We ran optB86b-vdW on r²SCAN geometries on Ni diffusing by the vacancy mechanism in hafnium monocarbide in Fm-3m (substitutional on the Hf site, paired with a Hf vacancy, chemical potentials limited by the elemental phases or spontaneous vacancy formation, competing compounds neglected) (remark: the same calculation in r2SCAN missed its lab check; a lower path may be missing; diffusion in real samples may be far faster) and found that its activation energy of diffusion with equilibrium vacancies, Hf-rich is 10.75 eV and its activation energy of diffusion with equilibrium vacancies, C-rich is 9.33 eV.